niobium cobalt gallium phosphide (Nb2Co2GaP) (I-42d) by PBEsol -> formation enthalpy -0.63 eV/atom
Ti6AgSe8 (R-3) by SevenNet-l3i5 (machine-learned potential) -> formation enthalpy -1.00 eV/atom
Re1 S2 Se4 Ti2 (P3m1) by LDA -> average DOS within approximately ±0.2 eV of the Fermi level 0.417 states/eV per atom
Sc3PtGaAl2SnGe (Ima2) by PET-OMat-S (machine-learned potential) -> min. optical phonon freq. at Γ (imag. as negative) 61.99 1/cm